Calculated properties

m-ZrO2, point defect S_O, charge -1, spin 1/2, on the O site with 3 Zr at a mean 2.09 Å, about C1 symmetry, nucleus: Zr with 7 O at 2.07 to 2.28 Å, 3.17 Å from the atom with the most spin | r2SCAN on HSE06 geometries (remark: not checked against measurements) | C_Q(⁹¹Zr): -9.42 MHz